Calculated properties

PBE predicts that Ga3NPAs [P3m1] has a cell parameter a of 3.743 Å, a lattice parameter c of 9.233 Å, a mass density of 4.879 g/cm3, a mean nearest-neighbor separation of 2.207 Å, a shortest bond length from N to its first coordination sphere of 1.974 Å and a largest N–ligand distance in the first coordination shell of 2.224 Å.